{"compound": "BaSr3Cl4F4", "space_group": "I4mm", "method": "hybrid DFT (HSE06)", "minimum optical phonon frequency ω_min at the Γ point (imaginary modes negative) [cm^-1]": 61.04}
{"compound": "SrCa2O3", "space_group": "Immm", "method": "LDA (VWN)", "computed smallest direct gap [eV]": 2.699}
{"compound": "Ag3Ga", "space_group": "Pm-3m", "system": "under biaxial strain of +1.6% in the (111) plane", "method": "DFT (r2SCAN)", "electronic density of states near the Fermi level (within about 0.2 eV) [states/eV per atom]": 0.305, "mean Fermi velocity ⟨v_F⟩ [10⁵ m/s]": 11.77, "strain energy per atom [meV per atom]": 3.783, "⟨σ_∥⟩ (tension positive) [GPa]": 1.955}
{"compound": "SnPb4S2Se3", "space_group": "Imm2", "method": "DFT (LDA)", "remark": "doubtful: it includes the strain energy of another functional's geometry", "mixing enthalpy with respect to Immm Pb5S2Se3 and Immm Sn5S2Se3 [meV per atom]": 5.275}
{"compound": "V3TiC2Ge2", "space_group": "P3m1", "method": "DFT-PBEsol", "cell volume per atom [Å^3/atom]": 11.9}
{"compound": "V4GeTe8", "space_group": "F-43m", "method": "hybrid DFT (HSE06)", "computed energy band gap [eV]": 0.00}
{"compound": "MgPbSSe", "space_group": "P4/mmm", "system": "at the lattice parameters of MgCdSSe", "method": "DFT (r2SCAN)", "remark": "without LO-TO splitting", "highest optical phonon frequency at Γ [cm^-1]": 252}
{"compound": "HfTiCu4In2", "space_group": "P4/mmm", "method": "DFT (r2SCAN)", "density ρ [g cm⁻³]": 9.537, "average nearest-neighbour interatomic distance [Å]": 2.702, "lattice parameter a [Å]": 4.430, "lattice parameter c [Å]": 6.300, "average of the 8 shortest interatomic distances from the Hf site [Å]": 2.750}
{"compound": "Co4S3OCl4", "space_group": "P3m1", "system": "at the lattice parameters of Ir4S3OCl4", "method": "r²SCAN+rVV10", "remark": "doubtful; without LO-TO splitting", "highest optical phonon frequency at Γ [cm^-1]": 379}
{"compound": "Rb2AsOF5", "space_group": "I4mm", "method": "hybrid DFT (HSE06)", "cell volume per atom [Å^3/atom]": 18.2}
{"compound": "NbWRuC3", "space_group": "Cm", "method": "DFT (r2SCAN)", "average of the 6 shortest interatomic distances from the Ru site [Å]": 2.204}
{"compound": "AgCu2AsS4", "space_group": "I-42m", "method": "hybrid DFT (HSE06)", "computed smallest direct gap [eV]": 1.211}